Computed values

Compound & System & Method & Remark & Relaxed depth of the Ar that stays (below the host's highest atom, negative above it) [Å] & Distance from the Ar that stays to the nearest Si atom (after relaxing) [Å] & Number of the slab's bonds left broken (between the atoms that remain, after relaxing) \\
\hline
Si(111) fully capped with H on top Si sites, 7.8 nm⁻² of which have been exchanged for Cl & one impact of a neutral 25 eV Ar atom, incident along the normal, on a line that passes 1.72 Å from Cl 2.1 Å above the top and 1.72 Å from Si at the top, slab at 0 K & PBEsol molecular dynamics & not checked against measurements; one trajectory, not a mean & 1.5 & 2.52 & 0.00 \\